Simulation summary

formula	space group	theory	result	experiment
La5CdSi2	I4/mcm	r2SCAN	states at the Fermi level 0.88 per eV per atom	-
rhombohedral V₂SrTl₂O₇	R32	r²SCAN shifted to the HSE06 gap	onset of direct absorption at 1 per μm 3.93 eV; calculated onset above band gap 0.51 eV; onset of direct absorption at 10 per μm 4.24 eV; direct absorption at 589 nm 0.00 per μm; efficiency of an ideal solar cell 0.5 μm thick by direct absorption 0.3 %	-
rhombohedral Be₂Ag₂RbF₇	R32	r2SCAN	volume 14.8 Å³/atom	-
hexagonal Zr₅BSb₃	P6₃/mcm	r2SCAN	states at the Fermi level per eV per atom of its element (Zr 4d) 0.47; states at the Fermi level per eV per atom of its element (B 2p) 0.12; states at the Fermi level per eV per atom of its element (Sb 5s) 0.007; states at the Fermi level per eV per atom of its element (Sb 5p) 0.053	-
tetragonal Ga₂IrNiLa	P4/nmm	r2SCAN	electrons per atom (filled shells, Ir 5d) 8.0; band centre from the Fermi level (filled shells, Ir 5d) -2.67 eV; electrons per atom (filled shells, Ga 4s) 1.2; band centre from the Fermi level (filled shells, Ga 4s) -6.72 eV; electrons per atom (filled shells, Ga 4p) 2.2; band centre from the Fermi level (filled shells, Ga 4p) -3.03 eV	-
orthorhombic WMnCa₂N₄	Pmn2₁	r2SCAN	quadrupole coupling size (Mn) 13.3 MHz; highest NQR line (Mn) 3.99 MHz; field gradient Vzz (W) 17.2 ×10²¹ V/m²; field gradient's asymmetry (W) 0.54	-
tetragonal PtNi₂MnN	P4/mmm	r2SCAN	nearest neighbours (Ni–N) 1.90 Å; nearest neighbours (Mn–N) 1.96 Å; nearest neighbours (Mn–Pt) 2.68 Å	-
monoclinic Pt₈Pd₂Ru	C2/m	r2SCAN	formation energy -0.02 eV/atom	-
orthorhombic CeBaLiO₃	Cmcm	r²SCAN+U	electron mass (along a) 0.42 m_e; electron mass (along b) 0.70 m_e; electron mass (along c) 0.96 m_e	-
monoclinic C₁₉H₁₆BrP	P2₁	r²SCAN+rVV10	volume 9.9 Å³/atom	-
trigonal Ni₂SrTl₃F₉	P3̄m1	HSE06	calculated least direct gap 5.11 eV; calculated band gap with spin-orbit coupling 4.87 eV	-
tetragonal Pt₆ZrMg	P4/mmm	r2SCAN	quadrupole coupling size (Zr) 2.47 MHz; highest NQR line (Zr) 0.742 MHz	-
monoclinic Ru₂Tm₅	C2/c	r2SCAN	interband ε2 (0.5 eV) 71; interband ε2 (0.75 eV) 47; interband ε2 (1 eV) 34; interband ε2 (1.25 eV) 24; interband ε2 (1.5 eV) 21; interband ε2 (2 eV) 21	-
C12H16K2MgN12O16	C2/m	r²SCAN+rVV10 shifted to the HSE06 gap	refractive index at long wavelengths 1.67; electronic permittivity 2.78; refractive index at 589 nm 1.69; birefringence at long wavelengths 0.315; birefringence at 589 nm 0.339; Abbe number 43	-
alpha-copper(II) iodate	-	r²SCAN shifted to the HSE06 gap	refractive index at long wavelengths 1.99; electronic permittivity 3.97; refractive index at 589 nm 2.04; birefringence at long wavelengths 0.208; birefringence at 589 nm 0.229; Abbe number 27	refractive index = 2 (α, single crystal, at 589 nm, greatest principal value)
K3Ce3MgS8	R-3m	r²SCAN+rVV10	formation energy -1.90 eV/atom	-